DFT (r2SCAN) run on Al substituting for Ti at the (011) twin boundary in C54 TiSi2, most stable site, one solute atom per 1.13 nm², with a the shortest axis and c the longest finished: nearest Si neighbor distance of the Al solute = 2.70 Å, nearest Ti neighbor distance of the Al solute = 2.99 Å, Bader charge of the Al solute = 1.64 e, Voronoi atomic volume of segregated Al = 16.1 Å3
DFT (r2SCAN) run on silicon (Si), complex of the C interstitial and a substitutional As dopant (C_i–As_Si), charge -1, Cs symmetry, atom: the defect's C, with 2 Si and 1 As as neighbours finished: highest single-atom vibrational wavenumber with all other atoms frozen = 890 cm-1, middle principal Einstein frequency of the atom with the rest of the lattice held fixed = 699 cm-1, Einstein-oscillator wavenumber ν̃_E for one atom vibrating along its axis of smallest force constant in an otherwise rigid lattice = 223 cm-1
r²SCAN+rVV10 run on free-standing (110) slab of tetragonal (P42/nmc) HfO2 with 4 cation layers, clean slab with symmetry constraints, indexed to a 3.6 × 3.6 × 5.2 Å bulk cell (remark: not checked against measurements; keeps its phase only while its symmetry is held; the k-mesh can miss a band edge) finished: average ionization potential of the two surfaces = 7.45 eV, electron affinity E_vac − EC (avg. of both sides) = 3.71 eV, theoretical bandgap (counting any surface states) = 3.74 eV
r²SCAN-D4//ωB97X-D3(BJ) run on the gas-phase dissociation RhF(OH) → Rh(OH) + F (remark: not checked against measurements) finished: BDE(0 K) = 4.55 eV
r²SCAN+rVV10 run on a free-standing (10-10) film of 6 cation layers cut from wurtzite (P63mc) ZnO, 2×1 cell, with 2 NH3 taken up on each face per 34 Å² cell (remark: not checked against measurements; sensitive to the arrangement of H; the k-mesh can miss a band edge) finished: average ionization potential of the two surfaces = 4.58 eV, electron affinity E_vac − EC (avg. of both sides) = 3.02 eV, theoretical bandgap (counting any surface states) = 1.56 eV
HSE06 ΔSCF on r²SCAN+rVV10 geometries run on (101) surface of α-cristobalite SiO2 with a single-silanol density of 4.9 nm⁻², O atom (in C2H6GaO3; bonded to O and C) of the adsorbed product of the step O-GaMe2* + O3 → O-GaMe(CH2-OOOH)* (earlier: GaMe3 binds at O-H and loses Me as CH4), surface coverage 0.61 nm⁻² (remark: its lab check passed, but had no case like this; the product may have lower forms) finished: O 1s binding energy (referenced to the vacuum level of the adsorbate-free surface, calibrated to one measured line) = 539.27 eV, binding energy offset of the oxygen 1s photoemission peak from the substrate's own peak = 1.32 eV
DFT (r2SCAN) run on indium zinc oxide (amorphous, 2 In per 1 Zn), In atom (bonded to 6 O and 1 H; to 6 O without the defect; 2.10 Å from the defect) at interstitial H (charge -1; as H on metal; nearest metals In at 1.8 Å, In at 2.1 Å, In at 2.7 Å, Zn at 3.1 Å and Zn at 3.4 Å) (remark: such values missed their lab check, which had only other elements; a learned potential made the glass; usually not the lowest form at this charge) finished: C_Q(¹¹⁵In) = 163 MHz, ηQ = 0.88
PBEsol on rescaled r²SCAN geometries (VASP) run on Ru (Fm-3m), Sb on Ru's site at the intrinsic stacking fault on (111), relative to its site in the bulk (remark: not checked against measurements; the reference site may not be converged) finished: relative energy of the site with local hexagonal stacking at a distance of 1.1 Å from the middle of the fault = 0.762 eV, relative energy of the site with local cubic stacking at a distance of 3.2 Å from the middle of the fault = 0.240 eV, relative energy of the site with local cubic stacking at a distance of 5.4 Å from the middle of the fault = -0.053 eV